First-principles data

Crystal & Space group & System & Theory & Remark & Result \\
\hline
alpha-Al$_2$O$_3$ & R-3c & N in an interstitial position (N$_{i}$), spin-polarized, total moment 1 μB at charge state 0 and 0 μB at charge state -1, not the lowest-energy structure but a metastable one at charge state -1 & DD-r²SCAN & - & trap level E$_t$ − E$_v$ (0/-1) 5.02 eV; trap depth E$_c$ − E$_t$ (0/-1) 5.13 eV \\
cubic ordered In$_{0.25}$Al$_{0.75}$P & P-43m & Re dopant on an Al site (ReAl), chemically ordered alloy & G₀W₀@r²SCAN + r²SCAN relaxation energies & spin-orbit coupling matters here, and is left out; less sure for a partly filled d or f shell; the host's gap may be too narrow; not converged with the cell's size; not checked against measurements & trap level E$_t$ − E$_v$ (+1/0) 1.13 eV; trap level E$_t$ − E$_v$ (0/-1) 2.22 eV \\
HfO2 & Pca21 & Si on Hf's site, net spin 1 μB at charge +1 and 0 μB at charge 0 & HISS & this method missed its lab check & trap level E$_t$ − E$_v$ (+1/0) 1.49 eV; trap depth E$_c$ − E$_t$ (+1/0) 5.48 eV \\
ordered Hf$_{0.5}$Zr$_{0.5}$O$_2$ & P-1 & P dopant on an O site (PO), ordered alloy, Wyckoff position 2i with 1 Hf, 2 Zr and 1 O neighbors at an average distance of 2.20 Å & DD-RSH-CAM & an unsure finite-size correction; this method missed its lab check & trap level E$_t$ − E$_v$ (+7/+5) 2.85 eV; trap depth E$_c$ − E$_t$ (+7/+5) 3.67 eV \\
cubic Dy$_2$O$_3$ & - & Li dopant on a Dy site (LiDy), Wyckoff 8a site, 6-fold coordinated by O, mean neighbour distance 2.28 Å & r²SCAN with HSE06 band edges + a polaron self-interaction correction & the host's gap may be too narrow; the carriers probably lie mostly on the host's atoms; 4f levels left out & trap level E$_t$ − E$_v$ (-1/-2) 1.56 eV; trap depth E$_c$ − E$_t$ (-1/-2) 3.89 eV \\
cubic C & Fd-3m & pair made of a vacancy and substitutional As (VC–AsC), net magnetization 1 μB (q = 0), 0 μB (q = -1) & HISS & this method missed its lab check & trap level E$_t$ − E$_v$ (0/-1) 1.54 eV; trap depth E$_c$ − E$_t$ (0/-1) 4.48 eV \\
InAl7N8 & Cm & Nb on Al's site, an ordered alloy, on the 4b site with 4 N neighbours at a mean 1.90 Å & DD-RSH-CAM & less sure for a partly filled d or f shell & trap level E$_t$ − E$_v$ (+2/+1) 3.00 eV; trap depth E$_c$ − E$_t$ (+2/+1) 2.22 eV; trap level E$_t$ − E$_v$ (+1/0) 3.86 eV; trap depth E$_c$ − E$_t$ (+1/0) 1.36 eV \\
beta-Ga$_2$O$_3$ & - & pair made of an O vacancy and an Al dopant on a Ga site (VO–AlGa), Ga site with 6 O neighbours at a mean 2.00 Å and O site with 3 Ga neighbours at a mean 1.87 Å, magnetic moment 1 μ_B at q = +1 and 0 μ_B at q = 0, metastable configuration at q = +1 & HISS & one charge is never the lowest (negative U); the pair isn't bound at some charges; this method missed its lab check & trap level E$_t$ − E$_v$ (+1/0) 2.71 eV; trap depth E$_c$ − E$_t$ (+1/0) 2.68 eV \\
cubic ordered Mg$_{0.25}$Zn$_{0.75}$Se & P-43m & C in an interstitial position (C$_{i}$), chemically ordered alloy & DD-RSH-CAM & a lower state may be missing; a charge may not be stable; this method missed its lab check & trap level E$_t$ − E$_v$ (-1/-2) 3.18 eV; trap depth E$_c$ − E$_t$ (-1/-2) 0.19 eV \\
GaN (gallium nitride) & - & pair made of a Sn dopant on a Ga site and a Mn dopant on a Ga site (SnGa–MnGa), most stable geometry for each charge state & DD-r²SCAN & the pair may not be bound; not checked against measurements & trap level E$_t$ − E$_v$ (+2/+1) 0.64 eV; pressure coefficient of the (+2/+1) transition level relative to the valence band maximum 5 meV/GPa; rate of change with pressure of E$_C$ − E$_T$ for the (+2/+1) level 32 meV/GPa \\
orthorhombic Si$_2$CN$_4$ & Aea2 & Ti in an interstitial position (Ti$_{i}$) & DD-RSH-CAM & a lower state may be missing; less sure for a partly filled d or f shell; a charge may not be stable; this method missed its lab check & trap level E$_t$ − E$_v$ (0/-1) 4.95 eV; trap depth E$_c$ − E$_t$ (0/-1) 2.50 eV; trap level E$_t$ − E$_v$ (-1/-2) 5.08 eV; trap depth E$_c$ − E$_t$ (-1/-2) 2.38 eV \\
rhombohedral MoS$_2$ & - & Bi dopant on a Mo site (BiMo) & DD-RSH-CAM & spin-orbit coupling matters here, and is left out; this method missed its lab check & trap level E$_t$ − E$_v$ (0/-1) 0.20 eV; trap depth E$_c$ − E$_t$ (0/-1) 1.12 eV \\
tetragonal HfSiO$_4$ & I4$_1$/amd & Ir dopant on a Si site (IrSi) & HSE & spin-orbit coupling matters here, and is left out; less sure for a partly filled d or f shell; the host's gap may be too narrow & trap level E$_t$ − E$_v$ (+2/+1) 1.38 eV; trap depth E$_c$ − E$_t$ (+2/+1) 5.87 eV; trap level E$_t$ − E$_v$ (+1/0) 2.21 eV; trap depth E$_c$ − E$_t$ (+1/0) 5.04 eV; trap level E$_t$ − E$_v$ (0/-1) 3.85 eV; trap depth E$_c$ − E$_t$ (0/-1) 3.40 eV \\
cubic Y2O3 & Ia-3 & Zr on Y's site, on the Y site with 6 O neighbours at a mean 2.28 Å, net spin 0 μB at charge +1 and 1 μB at charge 0, in a metastable form at charge +1 & HSE & - & trap level E$_t$ − E$_v$ (+1/0) 5.07 eV; trap depth E$_c$ − E$_t$ (+1/0) 0.58 eV \\
α-quartz SiO$_2$ & P3$_2$21 & pair made of a Si vacancy and a Zr dopant on a Si site (VSi–ZrSi), net magnetization 0 μB (q = 0), 1 μB (q = -1) & HSE & - & trap level E$_t$ − E$_v$ (0/-1) 2.56 eV; trap depth E$_c$ − E$_t$ (0/-1) 5.26 eV \\
zinc-blende BP & F-43m & Rh dopant on a B site (RhB) & DD-RSH-CAM & less sure for a partly filled d or f shell; a charge may not be stable; not converged with the cell's size & trap level E$_t$ − E$_v$ (+2/+1) 0.28 eV; trap depth E$_c$ − E$_t$ (+2/+1) 1.68 eV \\
Si & - & pair made of F in an interstitial position and substitutional Ge (F$_{i}$–Ge$_{Si}$), spin-polarized, total moment 1 μB at charge state 0 and 0 μB at charge state -1, not the lowest-energy structure but a metastable one at charge state -1 & DD-r²SCAN & one charge is never the lowest (negative U); it has rearranged away from the named sites; the pair isn't bound at some charges; one charge would lose its carrier to a band & trap level E$_t$ − E$_v$ (0/-1) 1.18 eV; trap depth E$_c$ − E$_t$ (0/-1) -0.03 eV \\
rhombohedral LaAlO$_3$ & R-3c & Pd in an interstitial position (Pd$_{i}$) & DD-RSH-CAM & a lower state may be missing; less sure for a partly filled d or f shell; r2SCAN misplaces the host's 4f levels; the host's gap may be too wide; this method missed its lab check & trap level E$_t$ − E$_v$ (+2/+1) 3.32 eV; trap depth E$_c$ − E$_t$ (+2/+1) 3.10 eV; trap level E$_t$ − E$_v$ (+1/0) 4.34 eV; trap depth E$_c$ − E$_t$ (+1/0) 2.08 eV \\
zinc-blende ZnS & F-43m & P dopant on a S site (PS), net magnetization 0 μB (q = +3), 1 μB (q = +2) & r²SCAN & it has rearranged away from the named sites; one charge is never the lowest (negative U); one charge would lose its carrier to a band; this method missed its lab check & trap level E$_t$ − E$_v$ (+3/+2) -0.53 eV; trap depth E$_c$ − E$_t$ (+3/+2) 3.24 eV \\
ZnO (zinc oxide) & - & Pt dopant on a Zn site (PtZn), most stable geometry for each charge state & DD-r²SCAN & the spin is unsure; not checked against measurements & trap level E$_t$ − E$_v$ (+1/0) 2.26 eV; pressure coefficient of the (+1/0) transition level relative to the valence band maximum -4 meV/GPa; rate of change with pressure of E$_C$ − E$_T$ for the (+1/0) level 19 meV/GPa \\
cubic ordered Ga$_{0.75}$Al$_{0.25}$P & P-43m & Sn dopant on an Al site (SnAl), chemically ordered alloy & HSE06 + a hydrogenic model with r²SCAN's band mass & this method missed its lab check & trap level E$_t$ − E$_v$ (+1/0) 2.25 eV; trap depth E$_c$ − E$_t$ (+1/0) 0.04 eV \\
rhombohedral BaTiO$_3$ & R3m & N in an interstitial position (N$_{i}$) & DD-RSH-CAM & a lower state may be missing; this method missed its lab check & trap level E$_t$ − E$_v$ (+3/+2) 2.02 eV; trap depth E$_c$ − E$_t$ (+3/+2) 3.17 eV; trap level E$_t$ − E$_v$ (0/-1) 3.49 eV; trap depth E$_c$ − E$_t$ (0/-1) 1.71 eV \\
hexagonal GeO$_2$ & - & Pt dopant on a Ge site (PtGe) & r²SCAN with HSE06 band edges & spin-orbit coupling matters here, and is left out; less sure for a partly filled d or f shell; the host's gap may be too narrow & trap level E$_t$ − E$_v$ (+2/+1) 1.08 eV; trap depth E$_c$ − E$_t$ (+2/+1) 4.40 eV; trap level E$_t$ − E$_v$ (+1/0) 2.06 eV; trap depth E$_c$ − E$_t$ (+1/0) 3.43 eV; trap level E$_t$ − E$_v$ (0/-1) 3.66 eV; trap depth E$_c$ − E$_t$ (0/-1) 1.83 eV \\
orthorhombic Sb$_2$Se$_3$ & Pnma & Cr in an interstitial position (Cr$_{i}$) & DD-RSH-CAM & a lower state may be missing; less sure for a partly filled d or f shell; this method missed its lab check & trap level E$_t$ − E$_v$ (+3/+2) 0.31 eV; trap depth E$_c$ − E$_t$ (+3/+2) 1.06 eV \\